crystal & symmetry & case & method & remark & result \\
\hline
CuSbPBr & #156 & - & MACE-MPA-0+D3(BJ) (machine-learned potential) & - & polycrystalline shear modulus in the Voigt-Reuss-Hill approximation 15.34 GPa; Young's modulus E in the Hill approximation 41.68 GPa; elastic stiffness constant C11 73.98 GPa; elastic stiffness constant C12 33.03 GPa; elastic stiffness constant C13 31.48 GPa; elastic stiffness constant C33 105.9 GPa \\
CuKRbBr₄ & #119 & - & revPBE & doubtful: the run may have ended in a false, metastable or unconverged electronic or spin state & max. atomic spin moment m_s 0.000 Bohr magnetons \\
CaSO4 & F-43m & - & PBE & - & lowest ω_opt(Γ) (< 0 if imaginary) -29.94 cm^-1 \\
rock-salt ScAs & #225 & - & PBE & without LO-TO splitting & highest optical phonon frequency at Γ 232 cm^-1 \\
ordered NiS₀.₅Se₀.₅ & #187 & at 1.5 GPa & PBEsol & - & lowest ω_opt(Γ) (< 0 if imaginary) 101.1 cm^-1 \\
ordered Sc₀.₇₅Ga₀.₂₅N & #166 & - & AM05 & - & calculated bandgap 0.41 eV \\
Sn₂Ni₂K₂O₇ & #162 & - & PBE+U & - & formation energy -1.68 eV per atom \\
Sn₂ZrSr₃O₉ & #65 & -1% biaxial strain in the (010) plane & PBEsol & - & cell length a 5.712 angstrom; length of lattice vector b 17.44 angstrom; cell parameter along the c axis 4.061 angstrom; crystal density 6.040 g/cm^3; average nearest-neighbor distance 2.188 angstrom; shortest center-to-vertex distance in the Sr coordination polyhedron 2.820 angstrom \\
GaInNSb & #26 & +2% uniaxial strain along [001], other dimensions held & r²SCAN & - & calculated bandgap 0.00 eV \\
ordered GeS₀.₅Se₀.₅ & - & two-dimensional crystal, on the lattice of Sn2SSe & rSCAN & - & electron affinity (EA) 3.79 eV \\
CdCl2-type CoCl₂ & #166 & +0.8% uniaxial strain along [11-20] & B3LYP & - & magnetic moment per atom 1.00 μ_B/atom \\
CuLi₂CsS₂ & #187 & - & PBEsol & - & formation energy -0.16 eV per atom \\